{"compound": "Cs3BP2", "space_group": "C2/c", "method": "PET-OMat-S (machine-learned potential)", "energy of formation [eV/atom]": -0.4}
{"compound": "MgNi2Cu3", "space_group": "R-3m", "system": "(0001) surface, 18.8 Å thick", "method": "BLYP", "remark": "doubtful", "density of states within about 0.2 eV of the Fermi level [states/eV per atom]": 0.678}
{"compound": "Ca6AuSb2", "space_group": "P-62m", "system": "(10-10) surface, 21.3 Å thick", "method": "r2SCAN meta-GGA", "surface energy [J/m2]": 0.6}
{"compound": "FrCoBr3", "space_group": "P6_3/mmc", "method": "r2SCAN meta-GGA", "lattice constant a [Å]": 7.712, "lattice constant c [Å]": 6.301}
{"compound": "Ti3Rh2Pt2", "space_group": "C2/m", "system": "Fe(Pt) defect, 1 of 8 replaced", "method": "r²SCAN+rVV10", "density of states within about 0.4 eV of the Fermi level [states/eV per atom]": 0.688}
{"compound": "Rh3Al4", "space_group": "R-3m", "system": "(10-11) surface, 10.7 Å thick", "method": "DFT-LDA", "work function [eV]": 4.4}
{"compound": "Ca4MgTe5", "space_group": "R-3m", "system": "(11-20) surface, 6.6 Å thick", "method": "HSEsol", "computed smallest direct gap [eV]": 1.544}
{"compound": "Sc3Se2S", "space_group": "Immm", "system": "(001) surface, 11.4 Å film", "method": "r2SCAN meta-GGA", "density of states within about 0.2 eV of the Fermi level [states/eV per atom]": 0.487}